When CoNiGe2 in Pmc2_1 is calculated with DFT-r2SCAN, the states at the Fermi level per eV per atom of its element (Co 3d) is 0.41, the states at the Fermi level per eV per atom of its element (Ni 3d) is 0.20, the states at the Fermi level per eV per atom of its element (Ge 4s) is 0.020 and the states at the Fermi level per eV per atom of its element (Ge 4p) is 0.12.
When Y2ZnIn in P4/mmm is calculated with DFT-r2SCAN, the states at the Fermi level per eV per atom of its element (Y 4d) is 1.10, the states at the Fermi level per eV per atom of its element (Zn 3d) is 0.021, the states at the Fermi level per eV per atom of its element (In 5s) is 0.029 and the states at the Fermi level per eV per atom of its element (In 5p) is 0.22.
When La2Au4GaSn3 in P-4m2 is calculated with DFT-r2SCAN, the states at the Fermi level per eV per atom of its element (La 5d) is 0.57, the states at the Fermi level per eV per atom of its element (La 4f) is 0.12, the states at the Fermi level per eV per atom of its element (Au 5d) is 0.088, the states at the Fermi level per eV per atom of its element (Ga 4s) is 0.12, the states at the Fermi level per eV per atom of its element (Ga 4p) is 0.29 and the states at the Fermi level per eV per atom of its element (Sn 5s) is 0.041.
When ordered BaPd3In0.5Al0.5 in C2/m is calculated with DFT-r2SCAN, the states at the Fermi level per eV per atom of its element (Ba 5d) is 0.18, the states at the Fermi level per eV per atom of its element (Pd 4d) is 0.12, the states at the Fermi level per eV per atom of its element (In 5s) is 0.030, the states at the Fermi level per eV per atom of its element (In 5p) is 0.52 and the states at the Fermi level per eV per atom of its element (Al 3p) is 0.49.
When La2Co12As7 in P-6 is calculated with DFT-r2SCAN, the states at the Fermi level per eV per atom of its element (La 5d) is 0.34, the states at the Fermi level per eV per atom of its element (La 4f) is 0.053, the states at the Fermi level per eV per atom of its element (Co 3d) is 0.56, the states at the Fermi level per eV per atom of its element (As 4s) is 0.017 and the states at the Fermi level per eV per atom of its element (As 4p) is 0.18.
We ran DFT-r2SCAN on Ti4AuSiN2 in P-6m2 and found that its states at the Fermi level per eV per atom of its element (Ti 3d) is 0.60, its states at the Fermi level per eV per atom of its element (Au 5d) is 0.16, its states at the Fermi level per eV per atom of its element (Si 3p) is 0.18 and its states at the Fermi level per eV per atom of its element (N 2p) is 0.044.
We ran DFT-r2SCAN on Y4Ru3Pt in P4/mmm and found that its states at the Fermi level per eV per atom of its element (Y 4d) is 0.32, its states at the Fermi level per eV per atom of its element (Ru 4d) is 0.49 and its states at the Fermi level per eV per atom of its element (Pt 5d) is 0.25.
When IrSnP in P2_1/c is calculated with DFT-r2SCAN, the states at the Fermi level per eV per atom of its element (Ir 5d) is 0.25, the states at the Fermi level per eV per atom of its element (Sn 5s) is 0.023, the states at the Fermi level per eV per atom of its element (Sn 5p) is 0.28 and the states at the Fermi level per eV per atom of its element (P 3p) is 0.25.
We ran r²SCAN+rVV10 on Y6Sb3AsSe2 in C2/m and found that its states at the Fermi level per eV per atom of its element (Y 4d) is 0.45, its states at the Fermi level per eV per atom of its element (Sb 5s) is 0.003, its states at the Fermi level per eV per atom of its element (Sb 5p) is 0.091, its states at the Fermi level per eV per atom of its element (As 4s) is 0.004, its states at the Fermi level per eV per atom of its element (As 4p) is 0.066 and its states at the Fermi level per eV per atom of its element (Se 4p) is 0.054.
When BaAg5Ga7 in Imm2 is calculated with DFT-r2SCAN, the states at the Fermi level per eV per atom of its element (Ba 5d) is 0.38, the states at the Fermi level per eV per atom of its element (Ag 4d) is 0.049, the states at the Fermi level per eV per atom of its element (Ga 4s) is 0.074 and the states at the Fermi level per eV per atom of its element (Ga 4p) is 0.25.
We ran DFT-r2SCAN on RhPt6Au in P4/mmm and found that its states at the Fermi level per eV per atom of its element (Rh 4d) is 1.21, its states at the Fermi level per eV per atom of its element (Pt 5d) is 1.02 and its states at the Fermi level per eV per atom of its element (Au 5d) is 0.29.
We ran DFT-r2SCAN on CaAu6 in C2/c and found that its states at the Fermi level per eV per atom of its element (Ca 3d) is 0.24 and its states at the Fermi level per eV per atom of its element (Au 5d) is 0.075.